{"compound": "interstitial O near the interface of Al2O3 on cation-terminated In0.5Ga0.5As(001)", "system": "6.0 Å into the In0.5Ga0.5As from interface 2, the lower cation-terminated (001) face of In0.5Ga0.5As against Al2O3, bonded to 1 As + 1 Ga + 1 In at charge +2, bonded to 2 Ga + 2 In at charge -2", "method": "TASK", "remark": "one site in one model; shallow levels aren't counted", "stable charge state q for E_F anywhere in the In0.5Ga0.5As band gap [e]": 0.00}